First-principles data

LDA predicts that BCoFe in No. 46 ((001) biaxial strain, ε = -1.5%) has a d_max from Co to its first coordination shell of 2.638 Å and a (001) out-of-plane strain of 1.399 %.